Calculated properties

- CuIrWV in #47: HSE12 calculated band gap 0.00 eV
- Al3NiCo2 in #12, (001) plane strained biaxially by -4.5%: r2SCAN density of states within about 0.2 eV of the Fermi level 0.410 states/eV per atom, energy relative to the unstrained cell 45.92 meV/atom, mean in-plane stress, positive in tension -14.44 GPa
- V3Ti2C4 in #12: SOGGA calculated band gap 0.00 eV
- Hf2SnS4Se2 in Cm: r2SCAN (remark: doubtful) electron effective mass 0.67 m_e
- Hf2NbC3 in P-3m1, +1.6% uniaxial strain along [0001]: r2SCAN mean transverse strain -0.317 %
- Sr2AuP in R3m: PBE0 calculated band gap 1.53 eV
- Cr6Al2GaC3 in C2/m: MACE-MPA-0 (machine-learned potential) transverse speed of sound in a polycrystal 4.040 km/s, elastic Debye temperature 602.4 K
- TaSi in #62: HSE06 volume 15.1 Å³/atom
- MoVZr in #74: r2SCAN volume 17.3 Å³/atom
- ScGa4N5 in I4/m: HSE06 calculated band gap 2.83 eV
- ZnHg2Be3S6 in #156, biaxially strained by -3.6% in the (0001) plane, cell otherwise fixed: r2SCAN (remark: without LO-TO splitting) highest zone-center phonon 680 cm-1
- In4AsP2Te in #65: HSE06 formation energy -0.09 eV/atom
- Li2ReCl6 in R-3: r²SCAN+rVV10 volume 21.2 Å³/atom
- Te2Se in #160: GW (G0W0@HSE06) calculated band gap 0.79 eV
- RuRh2Ta in #123: PBEsol bulk modulus 298 GPa
- SiTe2 in #227: r2SCAN lowest optical phonon at the zone centre (negative if imaginary) 46.28 cm⁻¹